compound  method  distance to the nearest Cu atom (at the easiest hop's saddle) [Å]  height above the clean surface's outermost atom (at the easiest hop's saddle) [Å]  Bader charge (at the easiest hop's saddle) [e]  magnitude of its Hirshfeld spin moment (at the easiest hop's saddle) [μB]
adsorbed Al monomer on Cu(111) stretched biaxially by 1.5%  r²SCAN+rVV10  2.34  1.82  0.85  0.00